DFT results

Au₂Sn (Fm3̄m) by PET-OMat-S (machine-learned potential) => isotropic aggregate VP 2.513 km/s, transverse elastic wave velocity in the polycrystal 0.763 km/s, elastic Debye temperature θD 91.11 K
ZnGa2GeO6 (P-3m1) by B1WC => calculated minimum direct energy gap 0.761 eV
ReFe (Pmma) by PET-OMat-S (machine-learned potential) => formation energy 0.0 eV atom⁻¹
Zr8Au2GaPd (P422) by PET-OMat-S (machine-learned potential) (remark: without LO-TO splitting) => highest Γ-point phonon frequency 229 cm⁻¹